rev-vdW-DF2 predicts that the reaction W((CH3)3CN)* → W* + (CH3)3CN* on W(110) (remark: this method missed its lab check; a bond is so stretched that an adsorbate may be little more than its pieces; a ligand is bound by another atom than usual; the saddle has no imaginary mode on a rigid slab; the path may not begin at the reactant's pose) has an activation energy (Ea) relative to the adsorbed reactant state of 0.78 eV.
ωB97M-V/SMD//B3LYP-D4 gives the first transition state in the aqueous cleavage of the Ta-N bond of TaO(OH)2-NHTaO(OH)2 (a cluster model of the oxidised surface of a nitride of Ta) by HF2⁻ (3 further explicit waters, etchant at 1 mol/L, a path on which the metal first binds the new group; at this point: Ta-F forms and H transfer) a Wiberg bond index of the Ta–N bond to the leaving group of 0.53, an IAO-derived charge of the tantalum center of 1.92 e, a leaving-nitrogen IAO charge of -0.95 e and a Wiberg bond index of the forming Ta–F bond of 0.04.
DFT-r2SCAN gives an O atom (bonded to 1 In, 2 Ga and 1 Zn at 1.88 to 2.30 Å) in amorphous In-Ga-Zn oxide (In:Ga:Zn = 1:3:2) (defect-free, quenched sample 3) (remark: such values missed their lab check; a learned potential made the glass) an oxygen-17 quadrupolar coupling C_Q of -1.96 MHz and an EFG asymmetry parameter η of 0.76.
HISS predicts that N on O's site in amorphous Ga-Zn oxide (Ga:Zn = 5:1) (at an O site originally bonded to Ga at 1.81 Å, Ga at 1.84 Å, Zn at 2.08 Å) (remark: a learned potential made the glass; not checked against measurements, and a related check on crystals missed; a single hole may be bound too weakly; one site in one model) has a (+/0) CTL below the CBM of 2.39 eV, a (0/-) CTL below the CBM of 1.79 eV, a (+/0) CTL above the VBM of 1.94 eV and a (0/-) CTL above the VBM of 2.54 eV.
LAK + Boltzmann transport with a constant relaxation time predicts that LaIrGe3 (I4mm) (structure optimized with r2SCAN) (remark: the same calculation in r2SCAN missed its lab check on Hall coefficients for a constant mean free path) has a low-field ordinary Hall constant at 295 K for a field applied along the a direction (positive if hole-like) of 3.46 ×10⁻¹⁰ m³/C, a low-field ordinary Hall coefficient RH at 295 K for B ∥ c of 3.58 ×10⁻¹⁰ m³/C and an ordinary Hall coefficient R0 in the weak-field limit at 295 K, averaged over directions (negative for electron-like carriers) of 3.50 ×10⁻¹⁰ m³/C.
B2GP-PLYP-D3(BJ)//ωB97X-D3(BJ) gives the gas-phase diatomic GeO dissociating to Ge + O (remark: not checked against measurements; an atom's spin-orbit lowering may be too small) a bond dissociation energy at 0 K of 6.79 eV.
DFT-r2SCAN gives HfO2 + 6.25 at.% Y (cation basis), orthorhombic Pbca, antipolar, with 1.56% of O sites empty to balance the dopant charge (stress-free, Hf30Y2O63 SQS supercell, one configuration) a shortest lattice parameter of the pseudocubic cell of 5.039 Å, a middle pseudocubic lattice parameter of 5.084 Å and a longest edge of the pseudocubic cell of 5.245 Å.
ωB97M-V//ωB97X-D3(BJ) predicts that the gas-phase dissociation ZrCl(OMe)2 → Zr(OMe)2 + Cl (remark: not checked against measurements; a ground state's spin is unsure; spin-contaminated) has a bond dissociation energy at 0 K of 5.44 eV.
scalar-relativistic r2SCAN predicts that an isolated pair of neutral Ar and Rh atoms (lowest electronic state found, relative to the separate atoms) (remark: not checked against measurements) has an interatomic potential energy U(r) at r = 0.6 Å of 839.5 eV, an interatomic potential energy U(r) at r = 0.7 Å of 507.1 eV, an interatomic potential energy U(r) at r = 0.8 Å of 301.6 eV, an interatomic potential energy U(r) at r = 0.9 Å of 181.0 eV, an interatomic potential energy U(r) at r = 1 Å of 112.0 eV and an interatomic potential energy U(r) at r = 1.1 Å of 71.54 eV.
RPBE on r2SCAN geometries gives interstitial cobalt (Co_i) in vanadium mononitride (P-6m2) (remark: not checked against measurements) a solution energy of Co relative to bulk Co of 6.97 eV.
DFT-HSE06 gives a zirconium vacancy defect (Vac_Zr) in zircon-type ZrSiO4 (charge +1, spin 1/2, about C1 symmetry, nucleus: Si with 4 O at 1.62 to 1.63 Å, 3.47 Å from the atom with the most spin) (remark: the state is in doubt) a Voronoi atomic spin population ρ of 0.000 electrons.
RPBE//rev-vdW-DF2 predicts that Al(CH3) adsorbed on Al-terminated θ-CuAl2(001) (remark: the same calculation in rev-vdW-DF2 missed its lab check) has an E_f [reference phases: Al(s), CH4(g), H2(g)] of 0.63 eV.